theta-aluminum(III) oxide, V$_\text{O}$–V$_\text{O}$ pair, charge +1, spin 1/2, on the O site with 3 Al at a mean 1.83 Å and the O site with 3 Al at a mean 1.79 Å, about C1 symmetry, nucleus: Al with 2 O at 1.78 to 1.81 Å, with the most spin / PBEsol on HSE06 geometries (remark: this charge is never the stable one; the isotropic part lacks core polarization) / isotropic hyperfine parameter a for ²⁷Al 30.4 MHz / b(²⁷Al) = (A$_∥$ − A$_{iso}$)/2 25.6 MHz
In-Zn-O in the amorphous phase (In:Zn at. ratio 5:1), O atom (neighbours In at 2.17 Å (which has 6 O), In at 2.18 Å (4 O), In at 2.21 Å (6 O), In at 2.25 Å (5 O); 2.41 Å from the defect) at an O vacancy (charge 0; the missing O was bonded to 4 In; nearest metals In at 1.9 Å, In at 1.9 Å, In at 2.3 Å, In at 2.4 Å and In at 3.8 Å), broadening of 1 eV, energy axis shifted so the ZnO peak matches experiment / r2SCAN with half a core hole (remark: not checked against measurements; a learned potential made the glass; it may ionize in a larger cell) / absolute height of the 1st of 2 peaks in the oxygen K-edge absorption spectrum 1.39 Mb / O K-edge XAS intensity at the top of peak 2 of 2 (as a cross section) 0.88 Mb
pristine (110) face of NiAl, ordered monolayer of the phosphonic acid C18H39O3P (R-PO(OH)2 → RPO3H* + ½ H2, R = octadecyl), packing density 4.33 molecules/nm², 1 per supercell / r2SCAN+rVV10 on rev-vdW-DF2 geometries (remark: this kind of calculation missed its lab check; such changes were mostly too negative) / WF shift vs. uncoated substrate -2.02 eV
ordered In$_{0.25}$Al$_{0.75}$P [P$\bar{4}$3m, cubic], Hf$_\text{Al}$ defect, ordered alloy / r2SCAN / d$_{NN}$(Hf–P) at q = 0 2.52 angstrom / magnitude of the Hf displacement from its lattice site for defect charge 0 0.01 angstrom
bilayer of HfSSe (S-Hf-Se from the bottom) sliding from AbC AcB to AbC BaC stacking, stacking listed bottom to top, anions in uppercase / rev-vdW-DF2 (remark: not checked against measurements) / lattice parameter fixed to that of the isolated monolayer 3.675 angstrom / change in the electrostatic potential rise from the vacuum below to the vacuum above -108.8 mV / switchable vertical polarization in 2D (half the absolute difference in areal dipole density between the two states) 0.482 pC/m
Co [P63/mmc], step along [-12-10] (that of faces tilted towards (0001)) on the (10-11) surface, unreconstructed, terrace ending in a close pair of planes, one layer high, from the vicinal (20-23) surface with terraces 10.0 Å wide, second lowest-energy edge termination in PBEsol, whose least coordinated atom is Co with 7 neighbours, for the Co atom with 8 neighbours within 2.92 Å / PBEsol / atomic shift from the bulk-truncated position perpendicular to the vicinal plane (positive toward the vacuum) -0.05 angstrom / mean bond-length relaxation (d − d$_{bulk}$)/d$_{bulk}$ -0.8 % / centre of gravity of the occupied d states referenced to the Fermi energy -2.00 eV / local magnetic moment 1.77 μ_B
(101)-oriented α-cristobalite SiO$_2$ with a single-silanol surface concentration of 4.9 × 10¹⁴ cm⁻², N atom (in CH6AlN2; bonded to H, N and Al; accepting an H bond from O) of the adsorbed product of the step O-AlMe2* + N2H4 → O-AlMe(NHNH2)* + CH4 (earlier: AlMe3 monomer binds at O-H and loses Me as CH4), adsorption density 0.61 nm⁻² / PBEsol ΔSCF on r2SCAN+rVV10 geometries (remark: its lab check passed, but had no case like this; the product may have lower forms) / binding energy E$_b$ of the nitrogen 1s level with respect to the vacuum level of the surface without adsorbates (calibrated to one measured line) 405.13 eV
aluminium nitride [P6$_3$mc, hexagonal], chromium on the aluminum sublattice at a threading edge dislocation with b = 1/3⟨11-20⟩, Burgers vector 1/3⟨11-20⟩, line along [0001], glide plane (1-100), core structure: 4 ring, one defect per 10.0 Å of line / HSE06 on r2SCAN geometries (remark: the same calculation in r2SCAN missed its lab check in Si; the clean core has a lower form, which was corrected for) / segregation energy to the dislocation with E$_F$ at VBM + 0.5 eV, sign chosen so that positive means attraction 0.69 eV / segregation energy to the dislocation with E$_F$ at VBM + 3.72 eV, sign chosen so that positive means attraction 2.57 eV
boundary diffusion of the substitutional-S/Ru-site-vacancy pair along the Σ3 (112) symmetric tilt boundary with [1$\bar{1}$0] tilt axis in CsCl-type RuAl / RPBE (remark: not checked against measurements; the defect's lowest form includes an antisite, and might come apart) / defect formation energy at the boundary minus that of the same defect in bulk RuAl -0.70 eV
reaction Cu(P(CH3)3)(acac)(g) + [AlCl3]2(g) + 2 H2(g) → CuAl(s) + Al(acac)Cl2(g) + P(CH3)3(g) + 4 HCl(g), acac: acetylacetonate / rev-vdW-DF2 (remark: this method missed its lab check, putting depositions too far uphill) / electronic energy change of the reaction, ΔE 2.26 eV / Gibbs free energy change at 200 °C for gaseous reactants and products each at 1 bar 0.90 eV / Gibbs free energy change at 300 °C for gaseous reactants and products each at 1 bar 0.63 eV / Gibbs free energy change at 400 °C for gaseous reactants and products each at 1 bar 0.36 eV
HBr adsorbed on Mo/Si-terminated tetragonal MoSi2(110) / RPBE//rev-vdW-DF2 (remark: the same calculation in rev-vdW-DF2 missed its lab check) / E$_{ads}$ (negative if bound) -0.11 eV
polar Pca2₁ Hf$_{0.5}$Zr$_{0.5}$O$_2$ containing Er on 6.25% of cation sites together with compensating O-site vacancies on 1.56% of O sites, (001)-oriented film at 0% epitaxial strain, biaxial, one Hf$_{15}$Zr$_{15}$Er$_2$O$_{63}$ special quasirandom structure, uniform switching through the t-phase / r2SCAN+rVV10 / average anion displacement relative to the cations 0.536 angstrom / effective anion charge averaged over the switching path -1.96 e
(2×1)-reconstructed silicon (100) surface with one chlorine atom bonded to each dimer atom, one impact of a neutral 5 eV H atom, normal incidence at 0 K, aimed 0.1 Å off the highest Si, the path missing an Cl 1.9 Å above the top by 0.75 Å and a top-level Si by 0.10 Å, when the force on the projectile is largest / r2SCAN (remark: not checked against measurements; one trajectory, not a mean) / potential energy U, with U = 0 for the slab at rest and the projectile infinitely far away 3.98 eV
MgO [Fm-3m], Nb on Mg's site, charge +2, spin 1/2, about D4h symmetry, nucleus: Mg with 6 O at 2.05 to 2.15 Å, 3.04 Å from the atom with the most spin, mean of 4 alike / HSE06 / C$_Q$(²⁵Mg) -1.66 MHz / nuclear quadrupole coupling asymmetry η 0.72 / integrated spin magnetization in the atom's Voronoi volume 0.003 electrons
amorphous multicomponent oxide with In, Ga and Zn cations in a mole ratio of 1:4:1, O atom (neighbours Ga at 1.82 Å (which has 4 O), Ga at 1.84 Å (4 O), Ga at 2.11 Å (5 O)), defect-free, melt-quenched sample 2, broadened by 1 eV, energy scale aligned to the experimental peak of ZnO / r2SCAN with half a core hole (remark: not checked against measurements; a learned potential made the glass) / absolute height of the 1st of 2 peaks in the oxygen K-edge absorption spectrum 1.17 Mb / O K-edge XAS intensity at the top of peak 2 of 2 (as a cross section) 0.95 Mb
iodine-doped 2H-WS$_2$ (P63/mmc) at a doping level of 7.7×10²⁰ atoms/cm³ (2.08% S-site substitution), layered crystal in bulk form, neutral dopant superlattice, r2SCAN+rVV10 cell parameters of the undoped host, SOC excluded / r2SCAN on r2SCAN+rVV10 geometries (remark: not checked against measurements; its carriers are neither clearly free nor bound) / energy of the electron valley a fraction 0.25 from K toward H, referenced to the CBM, undoped host 0.168 eV / doping-induced change in the energy of the electron valley at 0.25 along the K→H line above the conduction band edge 0.119 eV
m-HfO$_2$(010) clad between Mo(110) electrode layers, O atom (bonded to 4 Hf at 2.10 to 2.33 Å; 2.4 Å from the defect's centre; 4.1 Å into the monoclinic HfO2(010) from the electrode's outer plane) at H on O's site (1.8 Å into the monoclinic HfO2(010) from the electrode's outer plane) in a stack / r2SCAN (remark: one small model of the interface; atoms move off their sites) / topological (Bader) charge of O in the ground state -1.37 e / electron gain on the core-hole atom in bands within about 1 eV of the Fermi level 0.00
hafnium(IV) oxide [Pca2$_1$, orthorhombic], V$_\text{O}$–Sc$_\text{Hf}$ pair, charge +2, spin 1/2, on the O site with 3 Hf at a mean 2.10 Å, about C1 symmetry, nucleus: Sc with 6 O at 2.05 to 2.26 Å, part of the defect, 2.26 Å from the atom with the most spin / HSE06 (remark: transition-metal guests' couplings missed their lab check; the electron may be partly the host's own) / ⁴⁵Sc principal hyperfine coupling constant (smallest in magnitude) -6.93 MHz / intermediate-magnitude principal value of the ⁴⁵Sc hyperfine tensor -9.44 MHz / principal ⁴⁵Sc hyperfine coupling constant (largest in magnitude) -10.0 MHz / core-polarization contribution to the ⁴⁵Sc isotropic hyperfine coupling constant 1.04 MHz
O vacancy with added H and F near the interface of amorphous HfO$_2$ on amorphous InGaZnO$_4$, in the amorphous HfO$_2$, 5.7 Å away from interface 1 / r2SCAN (remark: one site in one model; shallow levels aren't counted) / equilibrium charge state over the entire bandgap of amorphous InGaZnO$_4$ 2 e
solid Ca2(C9H21N2O)2(hmds)2 (C9H21N2O has SMILES CCC([O-])(CN(C)C)CN(C)C), molecular crystal, space group Pbca, 4 formula units per primitive cell, hypothetical packing copied from the Sr analogue / rev-vdW-DF2 / mean distance between bonded calcium and nitrogen atoms 2.547 angstrom / mean distance between bonded calcium and oxygen atoms 2.265 angstrom / average bridged Ca–Ca distance 3.626 angstrom / nearest C–H distance between neighboring molecules 2.78 angstrom / shortest H···H contact between neighboring molecules 2.25 angstrom / shortest C···C contact between neighboring molecules 3.45 angstrom
bare Ir(111), band of the symmetric C-H stretch of CH2 bonded to C and Ir (mixed with the antisymmetric C-H stretch of CH3 bonded to C; one mode per cell) at the reacting site before the step ZnEt* → Zn* + Et* (earlier: ZnEt2 dissociates at its bond to Et), 1.0 nm² cell / r2SCAN+rVV10 (remark: not checked against measurements; noisy force constants) / infrared intensity per cell for polarization perpendicular to the surface 1.0 km/mol
threefold-coordinated Si atom with one dangling bond and three C neighbours, near the interface between SiO$_2$ and 4H-SiC(11$\bar{2}$0), 0.8 Å into the 4H-SiC from interface 1, total charge 0, reaction: Si-H + H′2 → Si-H′ + HH′ / r2SCAN+rVV10 (remark: one path at one site in one model; an end point may not be fully relaxed; the same calculation in HSE06 missed its lab check) / ΔE‡ (forward) 2.66 eV
cubic SrTiO3 (Pm-3m) with Si on 12.5% of the Ti sites (2.1×10²¹ cm⁻³), periodic array of neutral dopants, at the undoped r2SCAN lattice, no spin-orbit coupling / TASK on r2SCAN geometries (remark: not checked against measurements; other states lie between the host-like edges) / calculated eigenvalue gap between occupied and empty bands of the doped system on the k-mesh used 2.557 eV
niobium(III) nitride [Fm$\bar{3}$m, cubic], biaxial tension, ε$_{xx}$ = ε$_{yy}$, σ$_{zz}$ = 0, z ⊥ (110) / r2SCAN (remark: in r2SCAN the structure is unstable, or nearly so, even before it's strained) / d(Nb–N) of the most stretched bond at biaxial strain ε = 30% 2.867 angstrom / d(Nb–N) of the most stretched bond at biaxial strain ε = 32% 2.911 angstrom
Ga-Zn-O in the amorphous phase (Ga:Zn at. ratio 1:1), O atom (of a hydroxyl; neighbours Zn at 2.04 Å (which has 4 O), Zn at 2.08 Å (4 O), Zn at 2.15 Å (4 O); H at 0.983 Å; 0.98 Å from the defect) at interstitial H (charge +1; as a hydroxyl; nearest metals Zn at 2.4 Å, Zn at 2.5 Å, Zn at 2.5 Å, Ga at 3.0 Å and Zn at 3.0 Å), broadening of 1 eV, energy axis shifted so the ZnO peak matches experiment / LAK with a full core hole on r2SCAN geometries (remark: such values missed their lab check; a learned potential made the glass) / O K-edge onset energy (σ = 0.25 Mb) 533.85 eV / O K-edge XAS intensity-weighted average energy (IWAE, 528–548 eV) 539.02 eV / O K-edge XAS peak position (only peak) 537.0 eV
GaN in the flat-layer P6_3/mmc-type hexagonal structure (planarity imposed), 8.33% of cation sites occupied by In, film constrained in plane to the (0001) net of the wurtzite phase, equibiaxial strain +2%, alloy modeled by one Ga$_{44}$In$_4$N$_{48}$ SQS / r2SCAN+rVV10 (remark: not checked against measurements) / energy above the wurtzite film 470.7 meV per formula unit
HBr adsorbed on the clean m-WO$_3$(001) surface, associative (non-dissociative) adsorption at 0.92 nm⁻² / ωB97M-V//r2SCAN+rVV10 (remark: not checked against measurements; at best metastable, as a reacted form is lower in r2SCAN+rVV10) / adsorption energy E$_{ads}$ (negative = exothermic) -0.49 eV
amorphous In-Ga oxide (In:Ga = 1:5), O atom (bonded to 1 In and 2 Ga; 2.70 Å from the defect) at interstitial H (charge +1; as a hydroxyl; nearest metals Ga at 2.4 Å, Ga at 2.5 Å, Ga at 2.7 Å, Ga at 2.7 Å and In at 3.5 Å) / LAK on r2SCAN geometries (remark: such values missed their lab check; a learned potential made the glass; includes a lasting rearrangement of the glass) / ¹⁷O C_Q 4.59 MHz
fluorinated wurtzite ZnO(10$\bar{1}$0) (F coverage 11.9 nm⁻²), Cl atom (bonded to 2 Zn of the surface) of reacted SiMe3Cl (split into C3H9Si (on F) and Cl (on Zn)), adsorption density 0.75 nm⁻² / PBEsol ΔSCF on r2SCAN+rVV10 geometries (remark: not checked against measurements; the surface is metastable, as it has a lower form; other products may be lower) / Cl 2p3/2 binding energy shift relative to Cl bonded to Si in gas-phase trimethylchlorosilane -0.22 eV
the reaction (CH3)3CNH2* → CH3C(CH2)(CH3)NH2* + H* on Ru(0001) precovered with 1.3 cod per nm², 1.59 nm² cell, cod: 1,5-cyclooctadiene / r2SCAN+rVV10//rev-vdW-DF2 (remark: the same calculation in rev-vdW-DF2 missed its lab check on clean surfaces' barriers; the clean surface's cell may differ in width) / ΔE$_{TS}$ relative to the clean surface (gas-phase reference for both) 0.40 eV
amorphous Ga$_2$O$_3$ (a-Ga$_2$O$_3$), Ga atom (bonded to 4 O; 3.46 Å from the defect) at an O vacancy holding two H (charge +2; as one H on metal and a hydroxyl; the missing O was bonded to 3 Ga; nearest metals Ga at 1.9 Å, Ga at 2.3 Å, Ga at 2.5 Å, Ga at 2.7 Å and Ga at 2.9 Å) / LAK on r2SCAN geometries (remark: such values missed their lab check; a learned potential made the glass) / ⁷¹Ga QCC (C_Q) 20.8 MHz
bilayer of α-In2Se3-type Ga2S3 (fourfold side down) sliding from AbBcA BaAcB to AbBcA CbBaC stacking, stacking listed bottom to top, anions in uppercase / optB86b-vdW (remark: not checked against measurements) / peak interlayer shear stress (out of AbBcA BaAcB stacking) 322 MPa